DFT results

r2SCAN+SOC run on rhombohedral Ba8Rh3Ag in R-3m finished: density of states within about 0.4 eV of the Fermi level = 0.617 states/eV per atom
MGGAC run on rhombohedral Y2Ir3Zn in R-3m, O_i^0 center, 24-atom cell finished: density of states within about 0.4 eV of the Fermi level = 0.585 states/eV per atom